With r2SCAN-D4/SMD//B3LYP-D4, we obtain for the aqueous cleavage of the Si-N bond of Si(NHSiH3)3-NH2 (a cluster model of silicon nitride) by NH3 (3 further explicit waters, etchant at 1 mol/L, associative path) (remark: this method missed its lab check) a Gibbs energy ΔG at 25 °C of the third intermediate (an adduct) referenced to infinitely separated reactants of 58.7 kJ mol⁻¹, a ΔG(TS4) vs. separated reactants (Si–N cleavage, 25 °C) of 65.7 kJ mol⁻¹ and a ΔG(separated reactants → product complex) at 25 °C of 3.3 kJ mol⁻¹.

Calculations on an interstitial O atom in InN (defect charge +1, spin magnetic moment 1 μ$_{B}$) with PBEsol (remark: from a small supercell, whose images affect the defect strongly; the host's gap nearly or wholly closes in this functional; rough, as an atom is too loosely held to be harmonic) yield a k$_{stretch}$(O–N) for the nearest N of 31.3 eV/Å² and an O–In bond-stretching stiffness for each of the 2 In atoms closest to O of 4.7 eV/Å².

Calculations on an O atom (bonded to 1 In and 2 Ga; 3.43 Å from the defect) at interstitial H (charge -1; as H on metal; nearest metals Ga at 1.8 Å, In at 2.0 Å, In at 2.1 Å, Ga at 3.0 Å and Ga at 3.6 Å) in non-crystalline In-Ga oxide of metal composition In:Ga = 1:2 with LAK on r2SCAN geometries (remark: such values missed their lab check; a learned potential made the glass; usually not the lowest form at this charge) yield a ¹⁷O C_Q of 4.78 MHz.

With ωB97M-V/C-PCM//B3LYP-D4, we obtain for the aqueous oxidation of the Ge-Ge bond of GeH(GeH3)(OH)-GeH3 (a cluster model of germanium) by H2O2 with NH3 (3 further explicit waters, etchant at 1 mol/L, its parts already together, one-step oxidation) (remark: this method missed its lab check) a free energy of the pre-reaction complex with respect to the isolated reactants at 25 °C of 33.6 kJ mol⁻¹, a transition-state Gibbs free energy relative to separated reactants, formation of 2 Ge-O bonds with Ge-Ge and O-O cleavage and H transfer at 25 °C of 108.5 kJ mol⁻¹ and a ΔG(separated reactants → product complex) at 25 °C of -337.9 kJ mol⁻¹.